DFT results

crystal  space group  system  theory  remark  mean electron mass [m_e]  expt.
BeZnSnGeP4  I-4  +2.25% shear strain between [001] and [110]  DFT (LDA)  -  0.44  -
AgNaNb₂O₆  R3, No. 146  at 2 GPa  DFT-PBEsol  doubtful  0.88  -
NaHNb2O6  R3  -  AM05  -  1.03  -
O₄ScTa  P2/c, No. 13  on the lattice of LuTaO4  DFT-PBE  doubtful  2.16  -
Lu₂O₇Si₂  Fd3̄m, No. 227  +1% uniaxial strain along [110]  MS2  doubtful: the k-points may have missed a band edge, or a crossing of bands  1.77  -
CdMgO2  R-3m  -  DFT-PBEsol  -  0.22  -
Pb₅S₅Se₂Sn₂  R3m, No. 160  +3% biaxial strain in the (10-10) plane, other dimensions held  DFT-PBE  doubtful  0.40  -
3R-MoSe₂  R3m, No. 160  -0.75% biaxial strain in the (0001) plane  DFT (LDA)  -  0.50  MoSe2 (P63/mmc): electron mass 0.8 m_e (monolayer)
NiPS₃  C2/m, No. 12  +0.5% biaxial strain in the (001) plane  DFT-r2SCAN  doubtful  1.79  -
8H-CSi  P6₃mc, No. 186  -0.8% biaxial strain in the (0001) plane  DFT-PBE  -  0.38  unstrained CSi (phase not stated): electron mass 0.6 m_e
moschelite (HgI)  I4/mmm  -  GLLB-SC  -  0.20  -
AsBi₂O₈V  I4̄, No. 82  +0.8% biaxial strain in the (110) plane  DFT-PBEsol  doubtful  2.31  -
Be2InN2Cl  P-6m2  -  DFT-PBE  -  0.26  -
MgO  Fm3̄m, No. 225  at 3 GPa  PBE+D3  -  0.35  -
Lu4Ti3O12  R-3  -  DFT-PBEsol  -  1.42  -
AlInN₃Sc  C2/m, No. 12  -  vdW-DF2  -  0.21  -
h-BN  -  +2% biaxial strain in the (0001) plane, other dimensions held  optB88-vdW  -  0.51  -
O₅SnW  Pm, No. 6  -  DFT (LDA)  doubtful: the gap is so narrow that the bands may be inverted  0.41  -
CuTe2Br  P21/c  -  PBE+D3(BJ)  doubtful  0.75  -
MgCdS2  R-3m  +0.75% biaxial strain in the (0001) plane  DFT-PBE  -  0.29  -
sillimanite (Al₂O₅Si)  -  +1.6% biaxial strain in the (100) plane, other dimensions held  DFT-r2SCAN  -  0.42  -
Cd4TeS3  P-43m  -  DFT (LDA)  -  0.07  -
ordered Al₀.₅Ga₀.₅As  P3m1, No. 156  on the lattice of AlGaP2  RPBE  -  0.11  -
Ga₂N₅Sc₂Y  Immm, No. 71  -  rev-vdW-DF2  doubtful  0.50  -
BLiS₂  R3m, No. 160  at 6 GPa  DFT-PBE  -  0.45  -
C₅GeSi₆  P31m, No. 157  +3% uniaxial strain along [11-20], other dimensions held  DFT-r2SCAN  -  0.32  -
Mg2Zn2SeTe3  Pm  -  PBE+D3  -  0.11  -
Al2TeSe  R3m  -  DFT (LDA)  -  0.33  -
MgCdSeTe  Pmm2  -  DFT (LDA)  -  0.11  -
ordered MoS₀.₅Se₁.₅  P6̄m2, No. 187  -0.5% biaxial strain in the (0001) plane  GFN1-xTB (tight binding)  doubtful: it relaxed to a cell whose proportions differ from the given one's by over 8%  1.53  -
CoRh2O4  Fd-3m  -  PBEsol+U  -  0.46  -
ordered ZnS₀.₈Se₀.₂  R3m, No. 160  -  DFT-PBE  -  0.16  -